{"formula": "La6MoO12", "sg": "R-3", "xc": "DFT (PBEsol)", "ΔEf [eV atom⁻¹]": -3.24}
{"formula": "delta-Al3Ni2", "case": "under uniaxial strain of -3% in the [11-20] direction", "xc": "HSE06 hybrid DFT", "remark": "without LO-TO splitting", "maximum zone-center phonon frequency (no LO-TO splitting) [1/cm]": 393}
{"formula": "Rb4HCl2Br", "sg": "P2/m", "case": "under uniaxial strain of +1% in the [100] direction", "xc": "r2SCAN meta-GGA", "energy difference ΔE with respect to the unstrained lattice [meV atom⁻¹]": 0.173, "stress along the uniaxial loading direction (positive for tension) [GPa]": 0.154}
{"formula": "CsKLi2ZrTe4", "sg": "P2", "case": "with the lattice vectors of CsKLi2ZrSe4", "xc": "r2SCAN meta-GGA", "remark": "without LO-TO splitting", "maximum zone-center phonon frequency (no LO-TO splitting) [1/cm]": 437}